Computed values

1. surface-hydroxylated m-HfO₂(001) (7.6 OH_br/nm²), C atom (in C11H24N3Zr; bonded to H, 2 C and Zr) of reacted ZrCp(NMe2)3 (turned into C11H24N3Zr (with H from the slab, on Hf and O)), surface concentration Γ = 0.95 nm⁻²: HSE06 ΔSCF on r2SCAN+rVV10 geometries (remark: not checked against measurements; other products may be lower) C 1s XPS binding-energy shift vs. the C with H, 2 C and Zr neighbors in gas-phase CpZr(NMe2)3 -1.34 eV
2. α-cristobalite SiO₂(101) surface with 4.9 single silanol groups per nm², C atom (in C9H24HfN3O3; bonded to 3 H and N; one of 3 alike) of the adsorbed product of the step O-Hf(NEtMe)3* + O3 → O-Hf(NEtMe)2(NMeCHMe-OOOH)* (earlier: Hf(NEtMe)4 binds at O-H and loses NEtMe as HNEtMe), surface concentration Γ = 0.61 nm⁻²: HSE06 ΔSCF on r2SCAN+rVV10 geometries (remark: not checked against measurements; the product may have lower forms) core-level C 1s binding-energy shift relative to C bonded to 3 H and N in gaseous Hf(NEtMe)4, a mean over 4 such atoms 0.00 eV
3. gaseous methylhydrazine (MeNHNH2), C atom (bonded to 3 H and N), free gas-phase molecule: all-electron r2SCAN ΔSCF on r2SCAN+rVV10 geometries C 1s CLS relative to C coordinated to 4 H in an isolated CH₄ molecule 0.73 eV
4. pristine β-Si₃N₄(0001), C atom (in C12H9Co2O6; bonded to O and Co; C-O 1.23 Å, C-Co 1.66 Å) of reacted dicobalt hexacarbonyl tert-butylacetylene (split into C12H9Co2O6 (on N and Si) and H (on N)), surface concentration Γ = 0.67 nm⁻²: r2SCAN ΔSCF on r2SCAN+rVV10 geometries (remark: not checked against measurements; the surface is metastable, as it has a lower form; other products may be lower; less sure, as electrons probably drifted into a level that the hole pulls down) core-level C 1s binding-energy shift (relative to C bonded to O and Co in gaseous CCTBA, a mean over 6 such atoms) -1.37 eV, final-state (screening) part of the C 1s shift (relative to C bonded to O and Co in gaseous CCTBA, a mean over 6 such atoms) -2.19 eV
5. hydroxylated α-Al2O3(1-102), with 4.1 terminal OH and 4.1 bridging OH per nm², C atom (bonded to H and 2 C; 2.4 Å above the adsorbate-free surface's top heavy atom; one of 2 alike) of intact adsorbed pyridine, coverage 0.82 per nm²: r2SCAN ΔSCF on r2SCAN+rVV10 geometries (remark: not checked against measurements) core-level C 1s binding-energy shift (relative to C bonded to H and 2 C in gaseous pyridine, the lower in binding energy of 2 such) -0.60 eV, initial-state part of the C 1s shift (relative to C bonded to H and 2 C in gaseous pyridine, the lower in binding energy of 2 such) 0.38 eV, final-state (screening) part of the C 1s shift (relative to C bonded to H and 2 C in gaseous pyridine, the lower in binding energy of 2 such) -0.98 eV
6. bare TiN(100), C atom (bonded to 3 H and N) of intact adsorbed HNEtMe, coverage 0.86 per nm²: r2SCAN ΔSCF on r2SCAN+rVV10 geometries (remark: not checked against measurements; the hole is probably overscreened in this small cell) core-level C 1s binding-energy shift (relative to C bonded to 3 H and N in gaseous HNEtMe, after adding the adsorbate-free surface's work function) -1.45 eV, final-state (screening) part of the C 1s shift (relative to C bonded to 3 H and N in gaseous HNEtMe, after adding the adsorbate-free surface's work function) -2.26 eV
7. clean GaAs(110) slab, C atom (bonded to H and 2 C; one of 3 alike) of intact adsorbed pyridine, surface concentration Γ = 0.74 nm⁻²: HSE06 ΔSCF on r2SCAN+rVV10 geometries (remark: not checked against measurements; less sure, as electrons probably drifted into a level that the hole pulls down) core-level C 1s binding-energy shift relative to C bonded to H and 2 C in gaseous pyridine, a mean over 3 such atoms -0.38 eV
8. SiO₂/4H-SiC(112̄0) structure after nitridation, C atom (bonded to 1 C at 1.63 Å and 3 Si at 1.91 to 1.95 Å; bonded to the added C; 3.6 Å into the 4H-SiC from the interface) at C on Si's site (charge 0; 2.3 Å into the 4H-SiC from the interface) in a stack: HSE06 ΔSCF (remark: atoms' shifts narrowly missed their lab check; one small model of the interface) C 1s core-level shift relative to the same atom in the defect-free structure 0.71 eV
9. bare Ru(0001), C atom (bonded to 3 H and C; one of 3 alike) of intact adsorbed (2,4-dimethylpentadienyl)(ethylcyclopentadienyl)ruthenium, coverage 0.99 per nm²: PBEsol ΔSCF on r2SCAN+rVV10 geometries (remark: not checked against measurements; partly dissociated, with a bond stretched by over 18%) core-level C 1s binding-energy shift (relative to C bonded to 3 H and C in gaseous Ru(EtCp)(dmpd), C-C 1.50 Å, after adding the adsorbate-free surface's work function) -0.11 eV
10. pristine (1̄11) facet of m-ZrO₂, C atom (in C3H8N; bonded to 3 H and N) of the adsorbed product of the step Hf(NEtMe)4 → Hf(NEtMe)3* + NEtMe*, surface concentration Γ = 0.75 nm⁻²: PBEsol ΔSCF on r2SCAN+rVV10 geometries (remark: not checked against measurements; the product may have lower forms) core-level C 1s binding-energy shift relative to C bonded to 3 H and N in gaseous Hf(NEtMe)4, a mean over 4 such atoms -0.70 eV
11. pristine β-Ga₂O₃(010), C atom (bonded to 3 H and Si; C-Si 1.85 Å) of intact adsorbed SiMe2(NMe2)2, surface concentration Γ = 0.73 nm⁻²: r2SCAN ΔSCF on r2SCAN+rVV10 geometries (remark: not checked against measurements; the surface is metastable, as it has a lower form; at best metastable, as a reacted form is lower) C 1s core-level shift with respect to C bound to 3 H and Si in gaseous bis(dimethylamino)dimethylsilane 0.90 eV, initial-state shift ΔE_init(C 1s) relative to C bonded to 3 H and Si in a free SiMe2(NMe2)2 molecule 1.87 eV, final-state (FS) component of the C 1s core-electron binding energy shift from C coordinated by 3 H and one Si in gas-phase bis(dimethylamino)dimethylsilane (BDMADMS) -0.97 eV
12. clean AlN(101̄0) slab, C atom (in C4H10Al; bonded to 3 H and C; C-C 1.55 Å) of reacted AlEt3 (split into C4H10Al (on Al and N) and C2H5 (on Al)), surface concentration Γ = 1.08 nm⁻²: HSE06 ΔSCF on r2SCAN+rVV10 geometries (remark: not checked against measurements; other products may be lower) ΔE_B(C 1s) relative to C bound to 3 H and C in the free Al(C2H5)3 molecule -0.40 eV
13. 4H-SiC, substitutional Tc impurity at the Si site (Tc_Si), 4H polytype, charge -1, on the Si site with 4 C at 1.89 to 1.90 Å, atom: C with 3 Si at 1.83 Å and 1 Tc at 2.03 Å, 2.0 Å from the defect: r2SCAN ΔSCF (remark: such values missed their lab check) C 1s core-level shift relative to the same site in the perfect crystal -0.97 eV, C 1s XPS chemical shift vs. the mean of all carbon sites in the defect-free crystal -1.00 eV, initial-state component of the carbon 1s XPS chemical shift, referenced to the same crystallographic site in the defect-free host -0.76 eV, ΔE_B(C 1s) due to final-state effects (vs. the same site in the pristine host) -0.21 eV
14. pristine rhodium (111) substrate, C atom (bonded to 3 C, and to Rh of the surface) of intact adsorbed Ru(EtCp)2, surface concentration Γ = 1.01 nm⁻²: PBEsol ΔSCF on r2SCAN+rVV10 geometries (remark: not checked against measurements; partly dissociated, with a bond stretched by over 18%) core-level C 1s binding-energy shift (relative to C bonded to 3 C and Ru in gaseous Ru(EtCp)2, after adding the adsorbate-free surface's work function) -0.37 eV
15. clean Cu₂O(111) slab, C atom (bonded to O and 2 C, and to O of the surface) of intact adsorbed hexafluoroacetylacetone (enol), surface concentration Γ = 0.81 nm⁻²: HSE06 ΔSCF on r2SCAN+rVV10 geometries (remark: not checked against measurements; another termination may be more stable; the surface is metastable, as it has a lower form; includes a rearrangement of the slab; at best metastable, as a reacted form is lower; less sure, as electrons probably drifted into a level that the hole pulls down) C 1s core-level shift (CLS) with respect to the C atom of the free Hhfac molecule that is bonded to O and 2 C and lies 1.23, 1.43 and 1.54 Å from its heavy neighbours -1.12 eV
16. bare Ir(111), C atom (bonded to O and Co, and to Ir of the surface; one of 4 alike) of intact adsorbed dicobalt hexacarbonyl tert-butylacetylene, coverage 0.63 per nm²: PBEsol ΔSCF on r2SCAN+rVV10 geometries (remark: not checked against measurements; partly dissociated, with a bond stretched by over 18%; at best metastable, as a reacted form is lower) core-level C 1s binding-energy shift (relative to C bonded to O and Co in gaseous CCTBA, a mean over 6 such atoms, after adding the adsorbate-free surface's work function) -1.84 eV